DFT results

(11-20)-oriented Cs2Y2S3Te surface (P3m1), 8.3 Å thick / HSE06 hybrid DFT / calculated band gap: 2.8 eV
Ti2MoMn3, (110) thin film, thickness ≈ 8 Å, Fe substituted for the outermost Mn / DFT (PBEsol) / calculated band gap: 0.0 eV
KScSe2 (P-3m1) / HSE06 hybrid DFT / calculated band gap: 2.4 eV
(001)-oriented CsO4Br surface (I41/amd), 14.8 Å thick / HSE12s / calculated band gap: 6.3 eV